{"compound": "Si(100)-2×1 with both atoms of every dimer capped by a single H", "system": "reaction Si-H* + SiCl4 → Si-SiCl3* + HCl (ligand exchange on a hydrogen-ended surface), cell cross-section 1.18 nm² parallel to the surface", "method": "ωB97M-V//r²SCAN+rVV10 with a CCSD(T) cluster correction", "remark": "not checked against measurements", "reactant adsorption energy (negative if bound) [eV]": -0.38, "energy change on going from the separated reactants to the separated products [eV]": 0.37, "energy of the adsorbed products relative to the separated reactants, before desorption [eV]": 0.20, "desorption energy of the gaseous product [eV]": 0.17}
{"compound": "interstitial H near the interface of Al2O3 on As-terminated In0.5Ga0.5As(001)", "system": "defect 1.2 Å deep in In₀.₅Ga₀.₅As from its bottom As-terminated (001) face (interface 2, with Al₂O₃), +1 state bonded to 1 As, -1 state to 1 As", "method": "r2SCAN", "remark": "one site in one model; one charge is only metastable; the same calculation in HSE06 missed its lab check", "Fermi level position above the In₀.₅Ga₀.₅As VBM where the stable charge state changes between +1 and 0 [eV]": 1.85}
{"compound": "*BHCl₂ → *BHCl + *Cl over Co(0001)", "method": "optB88-vdW//rev-vdW-DF2", "remark": "the same calculation in rev-vdW-DF2 missed its lab check", "barrier height from the adsorbed reactant to the transition state [eV]": 0.12, "E_a,app (from the gas-phase reactant) [eV]": -1.43}
{"compound": "aqueous reaction of HF with SiF₃–NHSi(OH)₃ (a molecular model of silicon nitride) to cleave the Si–N linkage", "system": "extra explicit waters: 3, etchant: 1 M, mechanism: associative", "method": "ωB97M-V/SMD//B3LYP-D4", "remark": "this method missed its lab check; ωB97M-V's Si-N barriers are far below those from measured etch rates", "ΔE‡_elec(gas) contribution to ΔG‡ (25 °C) [kJ/mol]": -5.7, "implicit-solvent correction to the activation free energy at 25 °C [kJ/mol]": 53.0, "zero-point component ΔE_ZPE of the Gibbs activation energy at 25 °C [kJ/mol]": -10.3, "thermal contribution to the activation enthalpy (excluding zero-point energy) at 25 °C [kJ/mol]": -0.5, "entropic contribution (−TΔS‡) to the Gibbs free energy of activation at 25 °C [kJ/mol]": -0.8}
{"compound": "tetragonal BaTiO3", "space_group": "P4mm", "system": "Mg on Ti's site", "method": "DD-RSH-CAM", "remark": "the perfect host is probably unstable at 0 K", "highest thermodynamically stable charge state [e]": 1, "minimum stable charge q_min [e]": -2}
{"compound": "gaseous MoCl5(OMe2)", "system": "name: pentachloro(dimethyl ether)molybdenum", "method": "B2GP-PLYP-D3(BJ)//ωB97X-D3(BJ)", "remark": "not checked against measurements", "IE_v [eV]": 8.28, "ionization energy (adiabatic) [eV]": 8.25, "electron affinity (vertical) [eV]": 3.37, "AEA [eV]": 3.69, "anion VDE [eV]": 3.80}
{"compound": "bare non-crystalline Al₂O₃", "system": "O atom (bonded to O and Al of the surface) of adsorbed atomic O, adsorbed at a surface density of 0.90 × 10¹⁴ per cm²", "method": "r²SCAN on r²SCAN+rVV10 geometries", "remark": "one small patch, and a learned potential made the glass", "Bader effective charge of oxygen in the ground state [e]": -0.72}
{"compound": "amorphous WO₃ with 4.1 OH/nm² (model of the native oxide on W)", "system": "reaction MoO2(acac)2 → MoO2(acac)* + acac* (MoO2(acac)2 = bis(acetylacetonato)dioxomolybdenum), 1.46 nm² periodic slab, gas held at 10 Pa", "method": "transition-state theory on r²SCAN+rVV10", "remark": "this method missed its lab check on sticking probabilities; from a constrained structure, not a true saddle; one patch of a glass that a learned potential made; with estimated vibrations", "log10(r_net / s⁻¹) per site at 150 °C, competing reactions neglected": -9.3, "log10(r_net / s⁻¹) per site at 250 °C, competing reactions neglected": -7.2, "log10(r_net / s⁻¹) per site at 350 °C, competing reactions neglected": -6.8, "log10(r_net / s⁻¹) per site at 450 °C, competing reactions neglected": -6.5}
{"compound": "In-Zn-O in the amorphous phase (In:Zn at. ratio 1:1)", "system": "O atom (bonded to 2 In and 2 Zn at 2.00 to 2.29 Å), quenched, defect-free, sample ID 4", "method": "r²SCAN with semicore states", "remark": "such values missed their lab check; a learned potential made the glass", "¹⁷O quadrupolar coupling constant C_Q [MHz]": -2.53}
{"compound": "F_i in amorphous Ga₂O₃", "system": "site where it relaxes to a fluoride ion in the -1 charge state, d(F–Ga) = 2.03, 2.06, 2.29 Å, E_F = E_C, μ_F = ½E(F₂)", "method": "DD-PBE0", "remark": "a learned potential made the glass; not checked against measurements; one site in one model", "E_form, charge state -1 [eV]": -4.33}
{"compound": "ferroelectric orthorhombic HfO₂", "system": "ruthenium at the hafnium position", "method": "DD-RSH-CAM", "ZPL energy for electron capture by the 0 charge state [eV]": 3.85, "lattice relaxation energy for electron capture by the 0 charge state [eV]": 1.00, "average phonon energy ⟨ħω⟩ for electron trapping at a defect of charge 0 [meV]": 72, "lower bound on the Huang–Rhys factor S for electron capture in charge state 0": 13.9, "classical electron capture barrier for charge state 0 [eV]": 2.02, "luminescence band maximum for radiative capture of an electron by the defect with charge 0 [eV]": 2.85}
{"compound": "exchange reaction IrF₆(g) + Zn(C₂H₅)₂(g) → Ir(C₂H₅)F₅(g) + Zn(C₂H₅)F(g)", "method": "PBE0-D3(BJ)//ωB97X-D3(BJ)", "remark": "not checked against measurements; one step's saddle wasn't found in DFT; strong spin-orbit coupling is left out", "transition-state enthalpy at 298 K (relative to the separated reactants, quartet path, step 2 of 2) [kJ/mol]": -103.4}
{"compound": "gas-phase electron-impact dissociative ionization Si₂H₃ + e⁻ → H⁺ + SiHSiH + 2e⁻", "system": "parent molecule: disilenyl radical", "method": "r²SCAN-D4//ωB97X-D3(BJ)", "remark": "not checked against measurements", "thermochemical onset at 0 K [eV]": 15.87}
{"compound": "gas-phase reaction ZnEtCl → ZnEt + Cl", "method": "a collision-limit estimate on PBE0-D3(BJ)", "remark": "not checked against measurements", "upper bound on log10(k∞/s⁻¹) at 200 °C": -32.2, "upper bound on log10(k∞/s⁻¹) at 300 °C": -23.6, "upper bound on log10(k∞/s⁻¹) at 400 °C": -17.6}
{"compound": "the product complex of the gas-phase ligand exchange MoO2(acac)2 + AlH3 → MoH(O)2(acac) + AlH2(acac)", "system": "singlet; acac: acetylacetonate", "method": "ωB97X-V", "r_Mo–Al (extra reactant–reactant bond) [Å]": 2.92, "Mo-Al Mayer bond order (extra bond between the reactants)": 0.23, "r_Mo–H (extra reactant–reactant bond) [Å]": 2.05, "Mo-H Mayer bond order (extra bond between the reactants)": 0.39, "r_O–Al (extra reactant–reactant bond) [Å]": 2.00, "O-Al Mayer bond order (extra bond between the reactants)": 0.49}
{"compound": "reaction 4 Ru(tmm)(CO)3(g) + 95/3 Al(CH3)3(g) + 16/3 H2(g) → Ru4Al13(s) + 56/3 AlH(CH3)2(g) + 8 C2H2(g) + 12 CO(g) + 173/3 CH3(g)", "system": "tmm: trimethylenemethane", "method": "RPBE//rev-vdW-DF2", "remark": "this method missed its lab check, putting depositions too far uphill", "ZPE-uncorrected reaction energy (electronic energies only) [eV]": 121.11, "ΔG_rxn (200 °C, each gas at 1 bar) [eV]": 75.91, "ΔG_rxn (300 °C, each gas at 1 bar) [eV]": 68.01, "ΔG_rxn (400 °C, each gas at 1 bar) [eV]": 60.17}